crystal & system & functional & remark & zero-point energy correction to the reaction enthalpy [kJ/mol] \\
\hline
gas-phase reaction MoO2Br2 + Si(OOH)(OSiH3)3 → MoO(OOSi(OSiH3)3)(OH)Br2 & second reactant: a molecular model of a hydroperoxide; surface modeled: silica & ωB97X-D3(BJ) & the new group bends back onto the metal, which a surface may not allow & 6.3 \\